At the r2SCAN meta-GGA level, substitutional indium on the tin site (site 2 of 4) in orthorhombic SnGe₂ (tin germanide) (Pmm2) (substituted fraction x = 1/8) shows a lattice parameter a of 4.150 Å, a lattice parameter b of 4.239 Å, a unit-cell parameter c of 18.23 Å, an average of the 4 shortest interatomic distances from the doping site of 2.708 Å and a volume change per atom of -0.284 %.
At the HSE06 hybrid DFT level, orthorhombic Ba₂PbSrO₄ (barium lead strontium oxide) (Cmmm) (remark: doubtful: the cell and its end members may not have kept one structure) shows a ΔH_mix relative to Ba₃SrO₄ (Cmmm) and Pb₃SrO₄ (Cmmm) of -1.355 meV per atom.
At the DFT (PBEsol) level, substitutional selenium on the tellurium site in orthorhombic Sc₅Si₂Te (Fmmm) (substituted fraction x = 1/4) shows an electronic DOS in a window of about ±0.4 eV centered on the Fermi energy of 1.256 states/eV per atom.
At the DFT (PBEsol) level, a neutral tellurium vacancy (site 1 of 2) in monoclinic GaSc₄Te₂Se (P2/m) (32-atom cell, μi = μi(pure element)) shows a formation energy E_f of 3.47 eV.
At the DFT (PBEsol) level, monoclinic Al₂Ga₃PAs₄ (Cm) shows a bulk modulus B0 of 73 GPa.
According to r2SCAN meta-GGA, substitutional tin on the tantalum site in cubic Ta-Cr compound TaCr₂ (Fd-3m) (substituted fraction x = 1/8) has an electronic DOS in a window of about ±0.4 eV centered on the Fermi energy of 0.816 states/eV per atom.
According to BEEF-vdW, substitutional iridium on the iron site in L12 Pd₃Fe (substituted fraction x = 1/8) has an electronic DOS in a window of about ±0.4 eV centered on the Fermi energy of 1.105 states/eV per atom, a DOS spin polarization near EF of -50.37 % and a maximum site-projected spin moment of 3.327 μ_B.
At the DFT (PBEsol) level, rhombohedral InScO₃ (indium scandium oxide) (R3m) shows a theoretical band-gap energy of 2.22 eV.